r²SCAN predicts that NiB (Pnma) has an average interband ε₂ between 800 and 2500 nm of 27.
r²SCAN gives intermetallic ZrTa2Mn3 (P4/mmm, tetragonal) an average interband ε₂ between 800 and 2500 nm of 19.
r²SCAN predicts that intermetallic Ti5NiZn4 (P4/mmm, tetragonal) has an average interband ε₂ between 800 and 2500 nm of 29.
r²SCAN gives Zr2NiPdCu2Al2 (P-4m2, tetragonal) an average interband ε₂ between 800 and 2500 nm of 32.
r²SCAN gives La2Pt4CuAs3 (P-4m2) an average interband ε₂ between 800 and 2500 nm of 25.
r²SCAN predicts that PaSiB (P-6m2, hexagonal) has an average interband ε₂ between 800 and 2500 nm of 47.
r²SCAN gives the niobium tungsten germanide Nb4WGe3 (I4/mcm, tetragonal) an average interband ε₂ between 800 and 2500 nm of 37.
r²SCAN gives the titanium gallium nitride Ti3GaN (P4/mbm, tetragonal) an average interband ε₂ between 800 and 2500 nm of 30.
r²SCAN predicts that the barium magnesium zinc silicide BaMgZn2Si2 (P-3m1, trigonal) has an average interband ε₂ between 800 and 2500 nm of 15.
r²SCAN+rVV10 predicts that PdSbSe3 (P21/m) has an average interband ε₂ between 800 and 2500 nm of 28.
r²SCAN predicts that the scandium sulfide Sc5S7 (C2/m, monoclinic) has an average interband ε₂ between 800 and 2500 nm of 4.4.
r²SCAN gives intermetallic Y2ScNi (Pnma, orthorhombic) an average interband ε₂ between 800 and 2500 nm of 34.
r²SCAN predicts that ZrV2Mn3 (P4/mmm) has an average interband ε₂ between 800 and 2500 nm of 28.
r²SCAN+rVV10 gives Y6InGe2Se3 (C2/m, monoclinic) an average interband ε₂ between 800 and 2500 nm of 20.
r²SCAN predicts that La2Pd8P (Amm2) has an average interband ε₂ between 800 and 2500 nm of 36.
r²SCAN gives ZrNbCu (P4/nmm) an average interband ε₂ between 800 and 2500 nm of 34.